Simulation summary

compound	space group	theory	result
Cr₄RuIr	#216	DFT (r2SCAN)	colour CIELAB (L*) 86; colour CIELAB (a*) -1; colour CIELAB (b*) 0.00; colour CIELAB (C*) 1
NiAs-type platinum monobismuthide	#194	DFT (r2SCAN)	electrons per atom (filled shells, Pt 5d) 9.1; band centre from the Fermi level (filled shells, Pt 5d) -3.37 eV; electrons per atom (filled shells, Bi 6s) 1.9; band centre from the Fermi level (filled shells, Bi 6s) -11.16 eV; electrons per atom (filled shells, Bi 6p) 3.0; band centre from the Fermi level (filled shells, Bi 6p) -3.82 eV
YPt₄ZnAl₂	#166	DFT (r2SCAN)	shear modulus 59.0 GPa; Young's modulus 156 GPa; Poisson ratio 0.32; density 12.2 g/cm³; hydrostatic bulk modulus 142 GPa; universal anisotropy index 0.28
Mn2Al4Si5O18	Cccm	r²SCAN+U	mean Bader basin volume (Mn) 10.8 Å³; mean Bader basin volume (Al) 3.5 Å³; mean Bader basin volume (Si) 2.8 Å³; mean Bader basin volume (O) 17.5 Å³
Cs2LiMo3F12	R-3m	r²SCAN+U	quadrupole coupling size (Li) 0.026 MHz; highest NQR line (Li) 0.013 MHz; field gradient Vzz (Mo) -11.9 ×10²¹ V/m²; field gradient's asymmetry (Mo) 0.18; quadrupole coupling size (Mo) 6.34 MHz; highest NQR line (Mo) 1.89 MHz
CaRhPtGe2	I-4m2	DFT (r2SCAN)	colour CIELAB (L*) 74; colour CIELAB (a*) 6; colour CIELAB (b*) 7; colour CIELAB (C*) 9
MgCoSn₂V₃(PO₄)₆	#1	r²SCAN+U shifted to the HSE06 gap	refractive index at 589 nm (at 10° from a) 1.67; refractive index at 589 nm (at 44° from c) 1.63; refractive index at 589 nm (at 53° from c) 1.90
LaAg₄Sn	#216	DFT (r2SCAN)	electrons per atom (filled shells, Sn 5s) 1.6; band centre from the Fermi level (filled shells, Sn 5s) -7.41 eV; electrons per atom (filled shells, Sn 5p) 3.1; band centre from the Fermi level (filled shells, Sn 5p) -2.76 eV
Mg₄RhGa	#140	DFT (r2SCAN)	electrons per atom (filled shells, Rh 4d) 8.9; band centre from the Fermi level (filled shells, Rh 4d) -2.47 eV; electrons per atom (filled shells, Ga 4s) 1.5; band centre from the Fermi level (filled shells, Ga 4s) -6.82 eV; electrons per atom (filled shells, Ga 4p) 3.5; band centre from the Fermi level (filled shells, Ga 4p) -2.58 eV
La6Zn5Al	Cmmm	DFT (r2SCAN)	mean Bader charge (La) 1.10 e; mean Bader charge (Zn) -1.08 e; mean Bader charge (Al) -1.23 e
Y4C2TeS	P-6m2	DFT (r2SCAN)	band centre from the Fermi level (filled shells, Te 5p) -3.01 eV; electrons per atom (filled shells, S 3p) 4.8; band centre from the Fermi level (filled shells, S 3p) -4.04 eV
Ba₂YMnO₆	#225	r²SCAN+U	volume 14.1 Å³/atom